Computed values

Within PBE, TaNb5S4O4 (Pm) is found to have a mean nearest-neighbour distance of Nb of 2.145 angstrom and a mean nearest-neighbour distance of Ta of 2.123 angstrom.